{"formula": "cubic scandium trialuminide", "sg": "Pm-3m", "case": "In incorporated on the Al sublattice (InAl)", "xc": "r2SCAN", "remark": "not checked against measurements", "formation energy relative to that of In's most stable site (extreme Al-rich limit, where a native defect costs no energy) [eV]": 0.00, "formation energy relative to that of In's most stable site (extreme Sc-rich limit, where a native defect costs no energy) [eV]": 0.00, "formation energy relative to that of In's most stable site (chemical potentials midway between their two extremes) [eV]": 0.00}